Calculated properties

Crystal & Symmetry & System & Functional & Remark & Result \\
\hline
Sr3CeHg4 & Im-3m & - & PET-OMat-S (machine-learned potential) & - & volume 31.3 Å³ per atom \\
GeAlSbSe & P3m1 & - & SevenNet-0+D3(BJ) (machine-learned potential) & - & energy of formation -0.32 eV per atom \\
YAu5 & F-43m & - & MS1 & - & theoretical band gap 0.00 eV \\
HgZn$_{7}$S$_{6}$Se$_{2}$ & P3m1 & - & r²SCAN & - & theoretical smallest direct gap 1.432 eV \\
BaZnGe & P6$_{3}$/mmc & - & HSEsol & - & density of states within about 0.2 eV of the Fermi level 0.134 states/eV per atom \\
Pd3Cu2Ag & P-3m1 & - & AM05 & - & density of states within about 0.4 eV of the Fermi level 1.107 states/eV per atom \\
In2SbS & P4/mmm & - & HISS & - & bulk modulus 66 GPa \\
ZrTiAg & I4mm & -1% uniaxial strain along [100] & TM & - & volume 18.8 Å³ per atom \\
Zr$_{2}$IrNi$_{3}$ & R-3m & - & GGA-PBEsol & without LO-TO splitting & top optical phonon 333 cm⁻¹ \\
fcc Ca & Fm-3m & - & GW (G₀W₀@PBEsol) & - & density of states within about 0.2 eV of the Fermi level 1.095 states/eV per atom; mean Fermi velocity 5.339 10⁵ m/s \\
In & Pm-3n & - & GGA-PBEsol & without LO-TO splitting & top optical phonon 157 cm⁻¹ \\
MoPt$_{2}$Ni & P4/mmm & - & LDA & - & density of states within about 0.2 eV of the Fermi level 1.023 states/eV per atom; mean Fermi velocity 4.061 10⁵ m/s \\
Zr$_{3}$VO & Pm-3m & - & RPA@r2SCAN & - & energy of formation -1.04 eV per atom \\
LaRuRh$_{2}$B & P4/mmm & - & GGA-PBEsol & - & energy of formation -0.48 eV per atom \\
BaAu$_{2}$SiTe$_{3}$Se & P1 & - & GGA-PBEsol & - & volume 29.8 Å³ per atom \\
Sr4BiTe2Br & I4/mmm & - & GAM & doubtful & mean electronic relative permittivity 6.779; long-wavelength refractive index (mean over directions) 2.604 \\
Cs$_{2}$NaAlF$_{6}$ & Fm-3m & - & SevenNet-0 (machine-learned potential) & - & lowest optical phonon at the zone centre (negative if imaginary) 76.09 cm⁻¹ \\
Au$_{5}$Ag & Cmmm & - & HSE & - & volume 17.6 Å³ per atom \\
Li$_{2}$TaBiO$_{6}$ & R3 & +1.5% biaxial strain in the (0001) plane & r2SCAN+rVV10 & - & energy relative to the unstrained cell 3.422 meV/atom; mean in-plane stress, positive in tension 3.294 GPa \\
lead hafnate & R3m & - & LDA & - & energy of formation -2.91 eV per atom \\
Ba$_{2}$Al$_{3}$InO$_{8}$ & P3 & - & MACE-MPA-0 (machine-learned potential) & - & volume 16.5 Å³ per atom \\
MgLaCu$_{2}$ & P6$_{3}$/mmc & - & GGA-PBEsol & - & elastic constant C33 69.79 GPa; elastic constant C44 31.43 GPa; Poisson's ratio (Hill average) 0.362; longitudinal speed of sound in a polycrystal 3.924 km/s; transverse speed of sound in a polycrystal 1.823 km/s; elastic Debye temperature 225.4 K \\
Zn$_{6}$Te$_{5}$S & Cm & -1% biaxial strain in the (001) plane & rVV10 & without LO-TO splitting & top optical phonon 265 cm⁻¹ \\
Ga$_{8}$NP$_{7}$ & P-4m2 & - & r2SCAN+D4 & - & volume 18.7 Å³ per atom \\